C10H14B2CdCl4N2O4 (P-1); r²SCAN+rVV10; electron effective mass: 5.20 m0
As$_{2}$Ge$_{2}$Sr (P4$_{2}$mc); r²SCAN+rVV10; electron effective mass: 0.37 m0
AuCs$_{2}$PS$_{4}$ (Pbcm); r²SCAN+rVV10; electron effective mass: 0.72 m0
CsAuNpS3 (Cmcm); r²SCAN+rVV10; electron effective mass: 4.10 m0
orthorhombic MnO$_{3}$Tb; r²SCAN+U; electron effective mass: 1.50 m0
InI2Br (P1); r²SCAN+rVV10; electron effective mass: 1.20 m0
SeSn (Cmcm); r²SCAN+rVV10; electron effective mass: 0.40 m0
GaNi$_{2}$O$_{6}$Sb (R3); r²SCAN+U; electron effective mass: 0.33 m0
Br$_{8}$Cu$_{2}$KV (P$\bar{1}$); r²SCAN+rVV10; electron effective mass: 2.70 m0
As$_{2}$Se$_{3}$ (R$\bar{3}$m); r²SCAN+rVV10; electron effective mass: 0.16 m0; vs experimental value: As2Se3 (phase not stated): electron mass 0.36 m_e
Cs$_{3}$IO$_{5}$ (Cmcm); r²SCAN; electron effective mass: 0.66 m0
Mn$_{2}$P$_{2}$S$_{7}$ (C2); r²SCAN; electron effective mass: 1.90 m0